DFT results

SevenNet-0 (machine-learned potential) run on SnGe8Si [Cm] finished: polycrystalline shear modulus in the Voigt-Reuss-Hill approximation = 13.03 GPa, Hill Young's modulus EH = 35.73 GPa, Poisson's ratio from the Hill-averaged bulk and shear moduli = 0.372, estimated Vickers hardness (empirical correlation) = 1.967 GPa, polycrystalline P-wave velocity = 3.593 km/s, aggregate shear-wave velocity VS = 1.624 km/s